formula	space group	theory	result
FeBrF	Cmmm, No. 65	r2SCAN+rVV10	atomic volume 17 Å³ per atom
ZrCl3	C2/m, No. 12	DFT-HSE06	theoretical E_gap 1.2 eV
BaKF3	Pm-3m, No. 221	DFT-r2SCAN	atomic volume 25 Å³ per atom
AlB2-type MnB2	P6/mmm	PBEsol+DMFT at 600 K with a fixed double counting	smaller of the magnetic-ion shares of the valence and conduction band edge states in DMFT, taken as 0 when no gap exists or a wide band sets it 0.0 %; average long-lived magnetic moment of the Mn atoms from DMFT 1.9 μB
CrSeI	Pmmn, No. 59	DFT-r2SCAN	theoretical density 4.92 g/cm3; cohesion energy 3.18 eV/atom
Hf2NaN3	I4/mmm, No. 139	DFT-r2SCAN	theoretical density 7.84 g/cm3; signed distance to the hull of all other phases (positive above) 85 meV per atom; cohesion energy 6.27 eV/atom
SnCs2I3Br3	Fmm2, No. 42	r2SCAN+rVV10	heat of formation -1.3 eV/atom
NaTl2CrF6	Fm-3m	DFT-PBE	maximum atomic magnetic moment μ_max 2.38 μB; saturation magnetic polarisation Js 0.22 T; ferromagnetic stabilization energy relative to the lowest competing magnetic order 0.0 meV per magnetic atom
PtY	Pm-3m, No. 221	DFT-PBE	modulus of elasticity in shear 39 GPa; E 104 GPa
tetragonal TlInTe2	I4/mcm	r2SCAN+rVV10	theoretical density 7.27 g/cm3; cohesion energy 2.98 eV/atom
Be4Co5Si	P4/m, No. 83	DFT-r2SCAN	bulk modulus 227 GPa
Cu2SrNaF7	C2/c, No. 15	DFT-HSE06	theoretical minimum direct band gap 4.23 eV